Computed values

## monoclinic As2Se3 (space group P21/c)
r²SCAN+rVV10 results
maximum eigenvalue of the hole effective-mass tensor: 5.71 m₀
energy separation between the highest and second-highest valence bands at the VBM k-point: 0.33 eV
closest approach in energy of the top valence band to the next lower band around the VBM: 0.16 eV
splitting between the spin-up and spin-down valence band maxima: 0.00 eV

## BeZn2Se2Br2 (space group P-421m, no. 113)
a calculation of effective masses (r²SCAN on HSE06's structure, without spin-orbit coupling) results
remark: or more
maximum eigenvalue of the hole effective-mass tensor: 50 m₀

## Sb2SeS2 (space group Pnma)
r²SCAN+rVV10 results
maximum eigenvalue of the hole effective-mass tensor: 1.47 m₀
energy separation between the highest and second-highest valence bands at the VBM k-point: 0.22 eV
closest approach in energy of the top valence band to the next lower band around the VBM: 0.00 eV
splitting between the spin-up and spin-down valence band maxima: 0.00 eV

## ZrSeS (space group P3m1)
r²SCAN+rVV10 results
maximum eigenvalue of the hole effective-mass tensor: 0.60 m₀
energy separation between the highest and second-highest valence bands at the VBM k-point: 0.00 eV
closest approach in energy of the top valence band to the next lower band around the VBM: 0.00 eV
splitting between the spin-up and spin-down valence band maxima: 0.00 eV

## AlZnAsSe (space group R3m, no. 160)
r²SCAN+rVV10 results
maximum eigenvalue of the hole effective-mass tensor: 1.47 m₀
energy separation between the highest and second-highest valence bands at the VBM k-point: 0.00 eV
closest approach in energy of the top valence band to the next lower band around the VBM: 0.00 eV
splitting between the spin-up and spin-down valence band maxima: 0.00 eV

## InY3N4 (space group I4/mmm, no. 139)
r2SCAN results
maximum eigenvalue of the hole effective-mass tensor: 0.73 m₀
energy separation between the highest and second-highest valence bands at the VBM k-point: 0.02 eV
closest approach in energy of the top valence band to the next lower band around the VBM: 0.00 eV
splitting between the spin-up and spin-down valence band maxima: 0.00 eV

## WYB4 (space group Pbam, no. 55)
r²SCAN+rVV10 results
maximum eigenvalue of the hole effective-mass tensor: 2.55 m₀
energy separation between the highest and second-highest valence bands at the VBM k-point: 0.00 eV
closest approach in energy of the top valence band to the next lower band around the VBM: 0.00 eV
splitting between the spin-up and spin-down valence band maxima: 0.00 eV

## Zn2SiS4 (space group I-4, no. 82)
r²SCAN+rVV10 results
remark: or more
maximum eigenvalue of the hole effective-mass tensor: 50 m₀

## palladium disulfide (space group R-3m, no. 166)
r²SCAN+rVV10 results
maximum eigenvalue of the hole effective-mass tensor: 1.67 m₀
energy separation between the highest and second-highest valence bands at the VBM k-point: 0.50 eV
closest approach in energy of the top valence band to the next lower band around the VBM: 0.40 eV
splitting between the spin-up and spin-down valence band maxima: 0.00 eV

## ScSnS3 (space group R-3)
r²SCAN+rVV10 results
maximum eigenvalue of the hole effective-mass tensor: 2.01 m₀
energy separation between the highest and second-highest valence bands at the VBM k-point: 1.16 eV
closest approach in energy of the top valence band to the next lower band around the VBM: 0.75 eV
splitting between the spin-up and spin-down valence band maxima: 0.00 eV

## ordered Hg0.75Cd1.25AsBr (space group P2/m, no. 10)
r²SCAN+rVV10 results
maximum eigenvalue of the hole effective-mass tensor: 1.77 m₀
energy separation between the highest and second-highest valence bands at the VBM k-point: 0.34 eV

## Mg4Se3S (space group R3m)
r²SCAN+rVV10 results
maximum eigenvalue of the hole effective-mass tensor: 18.3 m₀
energy separation between the highest and second-highest valence bands at the VBM k-point: 0.00 eV
closest approach in energy of the top valence band to the next lower band around the VBM: 0.00 eV
splitting between the spin-up and spin-down valence band maxima: 0.00 eV